When Sc4Mo2Si3C3 (C2/c, monoclinic) is calculated with r2SCAN, the Sc 3d orbital occupancy per atom is 1.9, the occupied Sc 3d band centre relative to EF is -2.64 eV, the Mo 4d orbital occupancy per atom is 5.1, the occupied Mo 4d band centre relative to EF is -3.34 eV, the Si 3p orbital occupancy per atom is 2.9 and the occupied Si 3p band centre relative to EF is -3.34 eV.
We ran r2SCAN on WN2 (Fd-3m, cubic) and found that its W 5d orbital occupancy per atom is 3.4, its occupied W 5d band centre relative to the VBM is -4.03 eV, its N 2p orbital occupancy per atom is 4.1 and its occupied N 2p band centre relative to the VBM is -2.84 eV.
We ran r2SCAN on ScRhPt6 (P4/mmm, tetragonal) and found that its Sc 3d orbital occupancy per atom is 1.8, its occupied Sc 3d band centre relative to EF is -3.20 eV, its Rh 4d orbital occupancy per atom is 8.2, its occupied Rh 4d band centre relative to EF is -2.53 eV, its Pt 5d orbital occupancy per atom is 8.9 and its occupied Pt 5d band centre relative to EF is -3.48 eV.
We ran r2SCAN on Rb3MnH5 (I4/mcm, tetragonal) and found that its Rb 4p orbital occupancy per atom is 6.0, its occupied Rb 4p band centre relative to the VBM is -10.75 eV, its Mn 3d orbital occupancy per atom is 5.3, its occupied Mn 3d band centre relative to the VBM is -2.28 eV, its H 1s orbital occupancy per atom is 1.5 and its occupied H 1s band centre relative to the VBM is -1.73 eV.
We ran r2SCAN on CsSeO3F (P21/c) and found that its F 2p orbital occupancy per atom is 5.5 and its occupied F 2p band centre relative to the VBM is -3.80 eV.
When half-Heusler YPtBi is calculated with r²SCAN+rVV10, the Bi 6p orbital occupancy per atom is 3.6 and the occupied Bi 6p band centre relative to EF is -3.46 eV.
We ran r2SCAN on Ba2MgAu3In4 (P-4m2, tetragonal) and found that its In 5p orbital occupancy per atom is 2.6 and its occupied In 5p band centre relative to EF is -2.26 eV.
We ran r2SCAN on HfTiNbPt (P4mm, tetragonal) and found that its Hf 5d orbital occupancy per atom is 3.0, its occupied Hf 5d band centre relative to EF is -2.27 eV, its Ti 3d orbital occupancy per atom is 2.8, its occupied Ti 3d band centre relative to EF is -1.60 eV, its Nb 4d orbital occupancy per atom is 4.5 and its occupied Nb 4d band centre relative to EF is -1.49 eV.
We ran r2SCAN on Pd3AuGa (P-1, triclinic) and found that its Ga 4p orbital occupancy per atom is 2.1 and its occupied Ga 4p band centre relative to EF is -3.94 eV.
When AgCu2PSe4 (I-42m, tetragonal) is calculated with r2SCAN, the Ag 4d orbital occupancy per atom is 9.9, the occupied Ag 4d band centre relative to the VBM is -3.85 eV, the Cu 3d orbital occupancy per atom is 9.8, the occupied Cu 3d band centre relative to the VBM is -2.07 eV, the P 3p orbital occupancy per atom is 3.0 and the Se 4p orbital occupancy per atom is 4.6.
We ran r2SCAN on Y5Ga2Sb (I4/mcm, tetragonal) and found that its Sb 5s orbital occupancy per atom is 1.5, its occupied Sb 5s band centre relative to EF is -9.99 eV, its Sb 5p orbital occupancy per atom is 3.9 and its occupied Sb 5p band centre relative to EF is -3.27 eV.
When YPdSn (P-62m) is calculated with r2SCAN, the Sn 5p orbital occupancy per atom is 2.9 and the occupied Sn 5p band centre relative to EF is -2.82 eV.
When Y2NiPdO6 (P2_1/c, monoclinic) is calculated with r²SCAN+U, the Y 4d orbital occupancy per atom is 1.2, the occupied Y 4d band centre relative to the VBM is -3.29 eV, the Ni 3d orbital occupancy per atom is 8.2, the occupied Ni 3d band centre relative to the VBM is -2.89 eV, the Pd 4d orbital occupancy per atom is 7.9 and the occupied Pd 4d band centre relative to the VBM is -3.81 eV.
When Ba3U4O12 (C2/m, monoclinic) is calculated with r²SCAN+U, the Ba 5p orbital occupancy per atom is 5.9, the occupied Ba 5p band centre relative to the VBM is -13.23 eV, the U 6d orbital occupancy per atom is 1.5, the occupied U 6d band centre relative to the VBM is -4.96 eV, the U 5f orbital occupancy per atom is 2.7 and the occupied U 5f band centre relative to the VBM is -2.06 eV.
When Cs3Y2PaS6 (C2/m) is calculated with r²SCAN+rVV10, the Cs 5p orbital occupancy per atom is 5.9, the occupied Cs 5p band centre relative to EF is -10.65 eV, the Y 4d orbital occupancy per atom is 1.8, the Pa 6d orbital occupancy per atom is 2.5, the Pa 5f orbital occupancy per atom is 1.8 and the occupied Pa 5f band centre relative to EF is -1.84 eV.
We ran r2SCAN on Sc2Ru5AlSi2 (P4/mbm, tetragonal) and found that its Si 3p orbital occupancy per atom is 2.6 and its occupied Si 3p band centre relative to EF is -4.17 eV.